First-principles data

Calculations on amorphous Se39Sb37Ge24 with r²SCAN with HSE06's shift (remark: a learned potential made the glass; this method failed a lab check: Tauc gap, between like materials) yield a calculated optical gap E_opt from Tauc extrapolation of 0.609 eV. Calculations on amorphous B2O3-CaO (molar ratio 50.4:49.6) with r²SCAN with HSE06's shift (remark: a learned potential made the glass) yield a calculated optical gap E_opt from Tauc extrapolation of 6.89 eV and a refractive index n at λ = 633 nm of 1.626. Calculations on amorphous Al2O3-HfO2-SrO-SiO2 (molar ratio 24.2:32.3:23.6:19.9) with r²SCAN with HSE06's shift (remark: a learned potential made the glass) yield a calculated optical gap E_opt from Tauc extrapolation of 6.11 eV and a refractive index n at λ = 633 nm of 1.776. With r²SCAN with HSE06's shift, we obtain for amorphous Si0.51Al0.49O1.21N0.36 (remark: a learned potential made the glass) a calculated optical gap E_opt from Tauc extrapolation of 5.60 eV and a refractive index n at λ = 633 nm of 1.704. Calculations on amorphous Te38Ge32Se30 with r²SCAN with HSE06's shift (remark: a learned potential made the glass; this method failed a lab check: Tauc gap, between like materials) yield a calculated optical gap E_opt from Tauc extrapolation of 0.884 eV. With r²SCAN with HSE06's shift, we obtain for amorphous Al2O3-Y2O3-HfO2 (molar ratio 45.2:28.7:26.1) (remark: a learned potential made the glass) a calculated optical gap E_opt from Tauc extrapolation of 5.79 eV and a refractive index n at λ = 633 nm of 1.831. Calculations on amorphous Te54Sb40Ge6 with r²SCAN with HSE06's shift (remark: a learned potential made the glass; this method failed a lab check: Tauc gap, between like materials) yield a calculated optical gap E_opt from Tauc extrapolation of 0.744 eV. With r²SCAN with HSE06's shift, we obtain for amorphous SrO-Ta2O5-ZrO2 (molar ratio 46.2:18.3:35.5) (remark: a learned potential made the glass) a calculated optical gap E_opt from Tauc extrapolation of 5.07 eV and a refractive index n at λ = 633 nm of 1.963. With r²SCAN with HSE06's shift, we obtain for amorphous In56Sn30W14 oxide (remark: a learned potential made the glass) a calculated optical gap E_opt from Tauc extrapolation of 2.94 eV and a refractive index n at λ = 633 nm of 2.060. With r²SCAN with HSE06's shift, we obtain for amorphous Ge29Si14Te57 (remark: a learned potential made the glass; this method failed a lab check: Tauc gap, between like materials) a calculated optical gap E_opt from Tauc extrapolation of 0.739 eV. With r²SCAN with HSE06's shift, we obtain for amorphous Sb54Se31Ge15 (remark: a learned potential made the glass; this method failed a lab check: Tauc gap, between like materials) a calculated optical gap E_opt from Tauc extrapolation of 0.311 eV. Calculations on amorphous Al76Lu16Y8 oxide with r²SCAN with HSE06's shift (remark: a learned potential made the glass) yield a calculated optical gap E_opt from Tauc extrapolation of 5.74 eV and a refractive index n at λ = 633 nm of 1.743. Calculations on amorphous ZrO2-La2O3 (molar ratio 76.5:23.5) with r²SCAN with HSE06's shift (remark: a learned potential made the glass) yield a calculated optical gap E_opt from Tauc extrapolation of 5.15 eV and a refractive index n at λ = 633 nm of 2.118. Calculations on amorphous Si0.51B0.49O1.03N0.48 with r²SCAN with HSE06's shift (remark: a learned potential made the glass) yield a calculated optical gap E_opt from Tauc extrapolation of 5.07 eV and a refractive index n at λ = 633 nm of 1.626. Calculations on amorphous SiO2-SrO-B2O3-TiO2 (molar ratio 33:30.7:13.6:22.7) with r²SCAN with HSE06's shift (remark: a learned potential made the glass) yield a calculated optical gap E_opt from Tauc extrapolation of 4.28 eV and a refractive index n at λ = 633 nm of 1.722. With r²SCAN with HSE06's shift, we obtain for amorphous Ta2O5-HfO2 (molar ratio 83.5:16.5) (remark: a learned potential made the glass) a calculated optical gap E_opt from Tauc extrapolation of 4.67 eV and a refractive index n at λ = 633 nm of 2.129. Calculations on amorphous Al2O3-SiO2 (molar ratio 39.9:60.1) with r²SCAN with HSE06's shift (remark: a learned potential made the glass) yield a calculated optical gap E_opt from Tauc extrapolation of 6.28 eV and a refractive index n at λ = 633 nm of 1.583. With r²SCAN with HSE06's shift, we obtain for amorphous Ge43Te36Se21 (remark: a learned potential made the glass; this method failed a lab check: Tauc gap, between like materials) a calculated optical gap E_opt from Tauc extrapolation of 0.573 eV. Calculations on amorphous Ta2O5-HfO2 (molar ratio 41.8:58.2) with r²SCAN with HSE06's shift (remark: a learned potential made the glass) yield a calculated optical gap E_opt from Tauc extrapolation of 4.70 eV and a refractive index n at λ = 633 nm of 2.081. Calculations on amorphous Si89B11 oxynitride with 10% N with r²SCAN with HSE06's shift (remark: a learned potential made the glass) yield a calculated optical gap E_opt from Tauc extrapolation of 7.17 eV and a refractive index n at λ = 633 nm of 1.522. With r²SCAN with HSE06's shift, we obtain for amorphous SiO0.88N0.75 (remark: a learned potential made the glass) a calculated optical gap E_opt from Tauc extrapolation of 5.44 eV and a refractive index n at λ = 633 nm of 1.701. Calculations on amorphous Si0.87Al0.13O1.77N0.11 with r²SCAN with HSE06's shift (remark: a learned potential made the glass) yield a calculated optical gap E_opt from Tauc extrapolation of 6.65 eV and a refractive index n at λ = 633 nm of 1.538. With r²SCAN with HSE06's shift, we obtain for amorphous Si0.56B0.44O0.91N0.58 (remark: a learned potential made the glass) a calculated optical gap E_opt from Tauc extrapolation of 5.37 eV and a refractive index n at λ = 633 nm of 1.632. Calculations on amorphous La0.62Hf0.38O0.93N0.5 with r²SCAN with HSE06's shift (remark: a learned potential made the glass) yield a calculated optical gap E_opt from Tauc extrapolation of 3.36 eV and a refractive index n at λ = 633 nm of 2.298. With r²SCAN with HSE06's shift, we obtain for amorphous Hf75Si25 oxynitride with 16% N (remark: a learned potential made the glass) a calculated optical gap E_opt from Tauc extrapolation of 4.28 eV and a refractive index n at λ = 633 nm of 2.051. With r²SCAN with HSE06's shift, we obtain for amorphous Si0.94Y0.06O0.08N1.26 (remark: a learned potential made the glass) a calculated optical gap E_opt from Tauc extrapolation of 4.40 eV and a refractive index n at λ = 633 nm of 2.037. With r²SCAN with HSE06's shift, we obtain for amorphous Se52Ge40Te8 (remark: a learned potential made the glass; this method failed a lab check: Tauc gap, between like materials) a calculated optical gap E_opt from Tauc extrapolation of 1.04 eV. Calculations on amorphous S83Te9Ge8 with r²SCAN with HSE06's shift (remark: a learned potential made the glass; this method failed a lab check: Tauc gap, between like materials) yield a calculated optical gap E_opt from Tauc extrapolation of 1.81 eV. Calculations on amorphous Si73B27 oxynitride with 73% N with r²SCAN with HSE06's shift (remark: a learned potential made the glass) yield a calculated optical gap E_opt from Tauc extrapolation of 4.53 eV and a refractive index n at λ = 633 nm of 1.882. With r²SCAN with HSE06's shift, we obtain for amorphous Si50B39Mg11 oxide (remark: a learned potential made the glass) a calculated optical gap E_opt from Tauc extrapolation of 7.54 eV and a refractive index n at λ = 633 nm of 1.472. Calculations on amorphous Ta2O5-TiO2-SrO (molar ratio 50.4:37.6:12) with r²SCAN with HSE06's shift (remark: a learned potential made the glass) yield a calculated optical gap E_opt from Tauc extrapolation of 4.41 eV and a refractive index n at λ = 633 nm of 2.129. With r²SCAN with HSE06's shift, we obtain for amorphous Hf63La37 oxide (remark: a learned potential made the glass) a calculated optical gap E_opt from Tauc extrapolation of 5.49 eV and a refractive index n at λ = 633 nm of 2.070.